First-principles data

DFT-r2SCAN gives SnHgSr(10-10) [P63mc] (terminated by a half layer of Sr over HgSn) an outer atoms move out from slab middle (Sr) of -0.32 Å.
DD-RSH-CAM gives an O vacancy in double perovskite TaYBa2O6 [Fm-3m] (remark: further charges may be stable; The perfect crystal gains by a distortion that a defect or a carrier set off in another calculation, so it is probably unstable at 0 K, and these numbers are for the undistorted form) a transition level above valence band (+2/+1) of 4.11 eV, a transition level below conduction band (+2/+1) of 2.11 eV, a transition level above valence band (+1/0) of 4.98 eV and a transition level below conduction band (+1/0) of 1.24 eV.